Relaxed structures from a DFT study of these cases:
- an O vacancy with Mg in place of Hf beside it near the interface of amorphous HfO2 on amorphous SiO2
- an O vacancy near the interface of amorphous HfO2 on amorphous SiO2

They can include metastable forms and reference structures, such as a clean host or a free molecule. Learned potentials proposed many of the starting structures, and made any amorphous part.

A periodic cell (Hf39MgO149Si35, charge -3, net moment 1 μB), relaxed in HSE06:
224
Lattice="11 0 0 0 11 0 0 0 24.3671" pbc="T T T"
O 7.006 3.671 0.021
Si 7.975 2.372 0.179
Hf 3.35 10.797 0.19
Hf 8.065 7.277 0.297
O 1.343 3.19 0.535
O 0.806 8.78 0.565
O 6.989 1.263 0.884
Hf 4.307 7.614 0.912
O 9.311 2.755 1.045
Hf 10.612 4.562 1.127
O 1.648 0.304 1.157
O 6.217 7.995 1.197
O 8.803 5.557 1.254
O 9.048 8.774 1.362
Hf 10.802 10.45 1.407
Hf 7.251 10.091 1.451
O 3.955 0.938 1.848
O 3.484 9.31 1.867
O 8.958 0.166 1.961
Hf 2.162 2.057 2.135
O 0.648 5.833 2.272
O 4.153 3.414 2.538
O 3.428 6.706 2.467
Hf 5.636 1.991 2.691
O 0.113 1.306 2.793
O 7.361 3.057 2.928
O 5.826 10.8 2.904
O 0.184 9.132 2.976
Hf 9.197 1.897 3.105
O 9.804 4.111 3.221
Hf 7.945 5.077 3.226
Hf 1.605 7.63 3.249
O 7.501 9.105 3.252
O 1.425 3.385 3.428
Hf 9.295 8.259 3.371
Hf 3.747 10.455 3.511
Hf 4.032 5.113 3.711
O 5.995 5.512 3.658
O 2.482 0.948 3.933
O 8.146 0.597 4.34
Hf 0.375 4.978 4.32
O 10.903 7.103 4.377
O 8.336 6.682 4.486
O 2.761 8.754 4.452
O 5.244 1.653 4.576
O 2.179 5.967 4.585
Hf 6.684 10.04 4.839
Hf 1.109 1.94 5.074
O 10.012 2.263 5.126
O 4.696 10.132 5.223
O 3.841 3.864 5.306
O 9.19 9.095 5.316
O 7.672 4.411 5.433
O 6.133 8.138 5.483
O 4.456 6.28 5.588
O 0.277 0.105 5.699
O 1.244 3.864 5.81
Hf 6.554 6.178 5.765
O 10.169 5.298 5.978
Hf 9.195 0.287 6.053
Hf 9.756 7.292 6.191
Hf 4.144 8.347 6.209
Hf 4.394 2.148 6.326
Hf 9.134 3.598 6.572
Hf 2.725 5.126 6.6
O 2.377 1.625 6.653
O 7.29 10.641 6.653
O 8.417 1.803 7.14
O 8.018 6.808 7.109
O 0.421 8.029 7.092
Hf 0.81 10.056 7.286
O 5.9 2.864 7.418
O 2.756 9.632 7.407
O 4.895 0.523 7.53
O 3.237 6.924 7.579
O 9.766 10.324 7.781
O 3.393 3.659 7.907
O 10.993 3.086 8.01
O 1.207 5.527 7.969
O 5.819 5.749 8.046
O 5.084 8.68 7.964
Hf 6.781 1.013 8.181
O 8.792 4.323 8.364
Hf 1.825 2.251 8.639
O 0.809 0.504 8.653
Hf 1.637 7.416 8.776
Hf 7.744 5.975 8.972
Hf 4.067 10.331 9.014
Hf 5.107 3.935 9.166
Hf 10.779 4.663 9.258
O 9.683 6.517 9.265
O 3.281 1.177 9.44
Hf 4.823 7.256 9.393
O 0.426 8.986 9.521
O 6.186 10.446 9.558
O 8.421 1.164 9.711
O 3.176 8.428 9.728
Hf 10.086 10.887 9.728
O 5.995 2.179 9.807
O 6.883 7.534 9.863
O 3.906 5.534 10.09
O 6.836 4.56 10.219
O 1.291 3.547 10.324
O 0.938 6.332 10.367
O 9.06 9.283 10.565
Hf 7.732 2.795 10.798
O 9.605 3.774 10.812
Hf 10.412 7.684 10.831
Hf 7.066 9.322 10.923
O 0.008 0.992 11.065
Mg 4.363 1.709 11.19
O 4.059 10.668 11.243
O 5.141 8.343 11.301
Hf 2.818 4.462 11.5
O 9.05 6.644 11.979
Hf 10.779 2.613 12.063
Si 4.225 9.379 12.163
O 6.399 2.087 12.319
O 7.54 10.717 12.275
O 2.84 2.387 12.394
O 8.819 2.036 12.535
O 0.359 8.034 12.508
Si 7.518 1.13 12.996
O 0.881 4.278 12.99
O 3.563 5.633 13.013
O 7.27 8.172 12.998
O 2.976 8.729 12.972
Si 8.454 7.101 13.369
O 5.242 9.773 13.418
Si 2.146 1.653 13.676
O 0.558 1.813 13.735
O 2.416 0.057 13.77
Si 0.112 7.762 14.05
Si 6.163 8.661 14.119
O 7.766 5.935 14.266
Si 4.358 5.978 14.345
O 9.509 7.895 14.324
Si 2.382 9.536 14.252
O 9.664 4.214 14.359
Si 0.264 4.687 14.431
O 5.327 7.309 14.38
O 7.451 0.933 14.6
O 0.489 6.282 14.598
O 5.192 4.619 14.699
O 0.983 8.917 14.79
O 2.893 2.299 14.958
Si 8.442 4.837 15.238
O 7.047 9.375 15.297
O 3.358 9.4 15.546
O 3.498 6.251 15.727
Si 7.662 10.834 15.748
O 0.737 4.013 15.836
O 7.292 3.876 15.896
Si 5.664 3.944 16.081
O 9.208 10.921 16.272
Si 3.418 2.078 16.443
O 4.989 2.5 16.418
O 9.208 5.537 16.47
O 0.28 1.528 16.828
O 3.092 0.589 16.955
Si 3.333 10.009 17.027
O 6.829 0.273 17.051
Si 0.891 3.031 17.101
Si 4.205 6.238 17.182
O 5.084 4.868 17.302
Si 10.008 0.722 17.442
O 2.483 2.985 17.418
O 5.323 7.386 17.42
O 4.744 9.866 17.722
Si 8.962 5.789 18.03
O 2.341 9.149 17.973
O 9.134 1.872 18.212
O 7.637 6.622 18.215
Si 6.142 10.404 18.201
O 3.08 6.557 18.304
O 0.141 3.531 18.46
O 10.213 6.614 18.583
Si 6.424 7.552 18.59
O 6.976 9.072 18.586
O 10.407 10.664 18.606
O 8.71 4.401 18.803
Si 2.598 7.941 19.031
Si 9.678 3.149 19.062
O 5.955 0.323 19.491
O 1.236 7.653 19.782
O 5.877 7.104 20.042
Si 10.696 7.29 19.958
Si 9.904 10.273 20.105
O 3.667 8.416 20.16
O 9.894 8.668 20.246
O 8.412 10.818 20.359
Si 7.009 0.536 20.681
O 9.657 2.878 20.665
O 7.188 2.121 20.81
O 10.485 6.219 21.144
Si 4.709 7.563 21.072
O 10.884 10.963 21.178
Si 8.351 2.875 21.64
O 3.901 6.294 21.652
O 7.829 4.353 21.991
O 6.363 10.928 22.006
O 5.404 8.495 22.204
Si 0.427 0.352 22.65
O 0.993 1.883 22.577
O 5.228 4.284 22.6
O 1.035 7.532 22.645
O 2.64 4.093 22.729
Si 10.702 6.556 22.729
Si 3.883 5.16 22.837
O 1.712 10.284 22.905
O 8.536 2.057 23.029
Si 6.167 9.69 23.003
Si 6.704 4.666 23.137
O 9.448 7.355 23.272
Si 2.063 2.753 23.46
O 6.783 6.185 23.563
Si 1.585 8.718 23.56
O 10.926 5.263 23.665
O 10.438 0.052 23.849
O 3.233 1.698 23.821
O 3.185 8.648 23.84
O 7.519 9.29 23.767
O 3.921 5.948 24.23
O 5.299 10.249 24.263
